First-principles data

ULa2O6 [P-3m1], (11-20) surface, 7.8 Å film by r²SCAN -> ionization energy 4.9 eV
GeP [R-3m], free-standing 2D crystal, 4 layers by MS1 -> E_vac − E_CBM 4.6 eV
Hf2N [Pnnm], (001) surface, 6.4 Å film by LDA+SOC -> DOS within ~0.2 eV of E_F 0.886 states/eV per atom
GeS2 [I-42d], Al substituting for Ge, 10% Al by r²SCAN -> a-axis length 5.603 Å, c-axis lattice parameter 9.160 Å, mean dopant-site bond length (CN = 4) 2.259 Å, lattice volume change on a per-atom basis -1.080 %
CsYHgSe3 [Cmcm], (110) facet, 12.2 Å film by MS0 (remark: doubtful: it includes the strain energy of another functional's geometry) -> surface energy σ 0.3 J/m²
CuIn6Sb2 [P-62m], (10-10) facet, 6.8 Å film by BEEF-vdW (remark: doubtful: it includes the strain energy of another functional's geometry) -> surface energy σ 0.3 J/m²
Y2C3N6 [C2/m], Mn substituting for Y, 1 in 6 by r²SCAN (remark: doubtful: the result may have an error that comes from the set-up or the analysis) -> mean dopant-site bond length (CN = 7) 2.292 Å
CdAs2 [I4122], Na substituting for Cd, 1 in 8 by HSE06 -> theoretical maximum bandgap in the neighbourhood of the Fermi energy 1.018 eV, theoretical HOMO-LUMO gap 0.000 eV [measured: undoped CdAs2 (I4122): band gap = 1.0 eV (298 K)]
HfRhPtIn [I-4m2], (100) facet, 4.2 Å film by MACE-MPA-0 (machine-learned potential) -> surface energy σ 1.4 J/m²
Bi2Sb2Ga2Te9, free-standing 2D crystal by PBEsol -> ionization energy 5.0 eV
W3MoC2 [P2/m], neutral W vacancy (site 1 of 3), 36-atom cell by PBEsol -> DOS within ~0.4 eV of E_F 0.493 states/eV per atom
Ca3Ni2Ga3 [C2/m], (010) surface, 10.2 Å film by LDA (remark: doubtful: it includes the strain energy of another functional's geometry) -> surface energy σ 1.5 J/m²
InGa2As2Sb [Imm2], (100) facet, 4.2 Å film by PBEsol+D3 (remark: doubtful: it includes the strain energy of another functional's geometry) -> surface energy σ 0.6 J/m²
TaTi3Si4 [Cmc2_1] by HSE06 -> DOS within ~0.4 eV of E_F 0.360 states/eV per atom, energy of mixing ΔE_mix (reference states: TiSi and TaSi, both in space group Pnma) -19.20 meV/atom
CaInF6 [Fm-3m] by r2SCAN+D3(BJ) -> V/N 20 A^3/atom
CsCaCO3F [P-62m], B substituting for C (site 2 of 2), 1 in 6 by HSE06 (remark: doubtful: it includes the strain energy of another functional's geometry) -> ΔE_sub 0.3 eV